{"compound": "Mo(110) (clean) vs. a-TiO2 (4.1 OH nm⁻²)", "system": "initial uptake of MoCl5 after the inhibitor butanal (100 Pa; a full layer wherever it stays), precursor partial pressure 10 Pa", "method": "transition-state theory on optB88-vdW//r2SCAN+rVV10 (no better than guessing on published processes)", "remark": "r2SCAN+rVV10 missed its lab check on sticking probabilities; first steps on ideal surfaces, not a film's selectivity; one patch of a glass that a learned potential made; the limits are for a further step that takes 1 s or no time; this approach missed its lab check on selectivity; uptake on Mo(110) is rough; uptake on TiO2 is rough", "lower bound on log10 of the ratio of uptake rates, Mo(110) to TiO2, at 250 °C": -3.0, "lower bound on log10 of the ratio of uptake rates, Mo(110) to TiO2, at 400 °C": -6.2, "lower bound on log10 of the ratio of uptake rates, Mo(110) to TiO2, at 550 °C": -7.7, "upper limit of log10(R_Mo(110)/R_TiO2) for uptake at 250 °C": 0.0, "upper limit of log10(R_Mo(110)/R_TiO2) for uptake at 400 °C": -1.8, "upper limit of log10(R_Mo(110)/R_TiO2) for uptake at 550 °C": -1.6}